Benchmark for Ta2Se3 (P21/m)

Density. Calculations give 9.98 g/cm³ with r2SCAN+rVV10, 9.778 g/cm³ with r2SCAN and 10.26 g/cm³ with PBEsol. Experiment gives 10.04 g/cm³ (Mo2S3 type, X-ray density, X-ray diffraction).